Simulation summary

We ran r2SCAN+rVV10 on rescaled r2SCAN geometries on the bound Br–vacancy pair, with the vacancy on the Ta site, in TaN (P6̄2m, No. 189) (symmetry-distinct Ta site of lowest energy, 6 Br–N and 1 Br–Ta contacts, vacancy creation included, Br via conversion of HBr to H₂, elemental Ta reservoir) (remark: not checked against measurements) and found that its energy of solution ΔE_sol (ZPE not included) is 7.69 eV and its impurity solution energy after r2SCAN zero-point correction is 7.70 eV. We ran r2SCAN+rVV10//rev-vdW-DF2 on the elementary step Zr(CH₃O)(CH₃)* → Zr(CH₃)* + CH₃O* over silicon-terminated ZrSi₂(021) indexed with c < a < b (remark: this method puts whole depositions too far uphill) and found that its ΔE_rxn (species adsorbed separately) is 0.07 eV. We ran HISS on chlorine interstitial defect in a-In-Ga-O, In/Ga = 2/1 (remark: a learned potential made the glass; not checked against measurements; a lower hop is often missed; one hop doesn't show how mobile it is; the sites that gave a value needn't be typical) and found that its σ_site of the lowest single-jump barrier for Cl migration, charge -1 is 0.55 eV. When ruthenium on W sites in the tetragonal WSi₂(110) / N-terminated TiN(111) coincidence interface (1 solute per 0.71 nm², 4:9 surface unit cell match, twist angle 0.2°, TiN strain 1.2% and 0.4%) is calculated with DFT-PBEsol (remark: not checked against measurements; an idealized interface, with no sites tried inside the TiN), the segregation energy at the most stable site, relative to a substitutional site in bulk WSi₂ (negative = favorable segregation) is -1.38 eV. We ran r2SCAN+rVV10 on La-substituted Pbca HfO₂ (6.25% of cation sites) carrying both compensating (1.56%) and uncompensated (3.12%) vacancies on the O sublattice (σ = 0, single SQS configuration, Hf₃₀La₂O₆₁) and found that its effective coordination number of La is 6.1, its average bond distance of La to its bonded neighbors is 2.413 angstrom, its effective coordination number of Hf is 6.5, its average bond distance of Hf to its bonded neighbors is 2.130 angstrom, its effective coordination number of O is 3.3 and its average bond distance of O to its bonded neighbors is 2.133 angstrom. We ran rev-vdW-DF2 on the reaction SiH2Cl2* → SiHCl2* + H* on Co/Si-terminated CoSi(100) precovered with 13.7 Si per nm² (1.17 nm² cell) (remark: this method missed its lab check on clean surfaces' barriers) and found that its activation energy from the adsorbed reactant is 0.45 eV, its reverse activation energy relative to the separately adsorbed products is 1.43 eV and its energy of the activated complex relative to the reactant in the gas phase is 0.04 eV. We ran TASK on a silicon monovacancy near the interface of Al₂O₃ with the (001) face of silicon (0.2 Å into the Si from interface 1, the upper (001) face of Si against Al2O3, at a site bonded to 2 O + 2 Si) (remark: one site in one model; includes a wider rearrangement of the stack; the carrier is trapped on other atoms nearby; its rebonding leaves an atom further out short of a bond; not converged with the cell's size; the same calculation in HSE06 missed its lab check) and found that its effective correlation energy U (negative for negative-U behavior), charge state -1 is -0.24 eV. We ran DFT-r2SCAN on Sn substituting for Si at the 90° Si-core basal Shockley partial in SiC (P6₃mc, No. 186) (4H polytype, Burgers vector 1/3⟨1-100⟩, line along ⟨11-20⟩, glide plane (0001), core structure: glide set, with the single-period reconstruction, one defect per 12.3 Å of line) (remark: this method missed its lab check in Si) and found that its defect–dislocation interaction energy at defect charge q = 0, with attraction counted as positive is 0.81 eV. We ran RPBE//r2SCAN+rVV10 on the reaction Si2H5* → SiH* + SiH4(g) (elimination from an adsorbed fragment; the group's SiH3 leaves with one of its own H atoms) at the two atoms of one dimer (Ge-Si2H5 and Ge-H) on otherwise H-covered Ge(001) with a (2×1) reconstruction (lateral cell area of 2.56 nm²) (remark: not checked against measurements) and found that its activation energy (largest minimum-to-saddle rise) is 1.89 eV. We ran RPBE//r2SCAN+rVV10 on the reaction HCl(g) → Cl(surface) + 1/2 H2(g) on Cl-covered In₀.₅Ga₀.₅As(110) at a coverage of 4.1 Cl atoms/nm², starting from the clean surface (A = 1.46 nm² per surface cell) (remark: r2SCAN+rVV10 missed its lab check on metals; a rebuilt layer, which a real surface needn't reach; the alloy is an ordered stand-in) and found that its mean reaction energy between zero coverage and this coverage is -0.55 eV. We ran DD-RSH-CAM on a Bi atom occupying a Si lattice site in sinoite (Si₂ON₂) and found that its nearest-neighbor Bi-N distance (charge state -3) is 2.21 angstrom and its Bi dopant offset from the lattice site at q = -3 is 1.61 angstrom. We ran binary-encounter-Bethe (BEB) theory on Hartree-Fock orbitals with an ωB97M-V threshold on gaseous In(OMe)3 (name: trimethoxoindium) (remark: this method missed its lab check) and found that its total electron-impact ionization cross section at the peak is 17.4 Å². When a Mg atom occupying a Ga lattice site paired with an O atom occupying a P lattice site in GaP (C3v-symmetric defect, net charge 0) is calculated with RPBE at r2SCAN's lattice (remark: the cell may be too small), the length of the Mg–O bond at the defect center in a supercell of 64 lattice sites with single-k-point sampling is 2.080 angstrom. When a surface O atom (bonded to H and Al, and to Mo of the adsorbate; 0.6 Å below the adsorbate-free surface's top heavy atom) beside reacted Mo(NtBu)2(NMe2)2 (turned into C12H31MoN4 (with H from the slab, on O)) on amorphous Al2O3 with 7.2 OH per nm² (coverage 0.45 per nm²) is calculated with r2SCAN on r2SCAN+rVV10 geometries (remark: one small patch, and a learned potential made the glass; the surface is metastable, as it has a lower form; other products may be lower), the ground-state Bader charge of O is -1.38 e and the Bader charge of O with the core hole (hole charge included) is -0.89 e. When a C atom (bonded to H and 2 O, and to N of the surface) of intact adsorbed HCOOH on adsorbate-free β-Si₃N₄(0001) (adsorbed at a surface density of 0.67 × 10¹⁴ per cm²) is calculated with HSE06 ΔSCF on r2SCAN+rVV10 geometries (remark: its lab check passed, but had no case like this; the surface is metastable, as it has a lower form; at best metastable, as a reacted form is lower), the E_B(C 1s) (adsorbate-free surface E_vac = 0, calibrated to one experimental line) is 294.71 eV. When an In atom (bonded to 6 O at 2.07 to 2.37 Å) in amorphous In-Zn mixed oxide with a molar In-to-Zn ratio of 1:3 (pristine structure from quench run 6) is calculated with r2SCAN with semicore states (remark: such values missed their lab check, which had only other elements; a learned potential made the glass), the QCC C_Q for In-115 is -237 MHz. We ran DFT-r2SCAN on O on Se's site next to P on Se's site in 2H-WSe2 (P63/mmc) (2H polytype, at the measured lattice, charge 0, C1 symmetry, atom: the defect's O, with 3 W as neighbours) and found that its largest eigenvalue of the on-site force-constant matrix (all other atoms held fixed) is 15.3 eV/Å², its self-force constant along the middle principal axis with the rest of the lattice frozen is 13.7 eV/Å² and its on-site force constant along the softest direction (all other atoms fixed) is 13.3 eV/Å². We ran LAK ΔSCF on r2SCAN geometries on a Ga atom (with a share of the trapped electrons; neighbours O at 1.86, 1.88 and 1.92 Å; nearest metal Ga at 2.59 Å; 1.59 Å from the defect) at an O vacancy (charge 0; the missing O was bonded to 3 Ga; nearest metals Ga at 1.4 Å, Ga at 1.6 Å, Ga at 2.8 Å, Ga at 3.2 Å and Ga at 3.4 Å) in amorphous In-Ga oxide (In:Ga = 1:5) (remark: not checked against measurements; a learned potential made the glass) and found that its Ga 2p XPS binding energy shift vs. the mean over Ga atoms in the defect-free film is -0.55 eV. When an O vacancy near the interface between amorphous HfO₂ and monolayer WSe₂, HfO₂ on top (3-coordinated site (all Hf) in amorphous HfO₂, 2.0 Å away from interface 1) is calculated with HSE06+D3(BJ) (remark: one site in one model; the defect moves or rebonds away from this site), the total spin magnetic moment (q = +2) is 0.00 Bohr magnetons and the shortest Hf-Hf distance across the vacancy in charge state +2 is 3.23 angstrom. When ordered Cd-for-Ga substitution (1 per 8 Ga sites) in GaAs (F4̄3m, No. 216) (cell formula Ga₇CdAs₈, SG F4̄3m, charge 0, shear plane (111), shear direction [112̄], other σ_ij = 0) is calculated with RPBE (remark: not checked against measurements; earlier instabilities weren't tested), the ideal shear strength τ_max (first peak of true stress vs. strain) is 4.61 GPa, the engineering shear strain at peak shear stress is 35 % and the solute-induced relative change in the ideal shear strength (ISS) of the host is -13.1 %. When an individual gallium adatom on the surface of monolayer 1T-ZrS₂ is calculated with rev-vdW-DF2 (remark: the same calculation in r2SCAN+rVV10 missed its lab check on barriers), the activation energy for adatom hopping along the easiest direction is 0.129 eV. When Ba on Sr's site in Aurivillius-phase SrBi2Ta2O9 (Cmc21) is calculated with DFT-HSE06, the nearest-neighbor Ba-O distance (charge state 0) is 2.61 angstrom and the Ba dopant offset from the lattice site at q = 0 is 0.03 angstrom. We ran r2SCAN+rVV10 on the etch step *Al + *NH + HF(g) + NH3(g) → *Al-F + *NH-H + NH3(g) (HF splitting its H-F bond over Al and NH, with NH3 as the proton's relay) on AlN(101̄0) surface with one NH₂ on every surface Al atom and one H on every surface N atom (0.93 nm² slab model) and found that its ΔZPE for co-adsorption of both molecules prior to reaction is 0.15 eV. When the aqueous oxidation of the Si-H bond of Si(SiH3)F2-H (a cluster model of silicon) by H2O2 with F⁻ (3 further explicit waters, etchant at 1 mol/L, its parts already together, multistep oxidation) is calculated with B3LYP-D4/C-PCM (remark: this method missed its lab check), the Gibbs free energy increase at 25 °C between the two points that define the ωB97M-V barrier is 56.9 kJ/mol.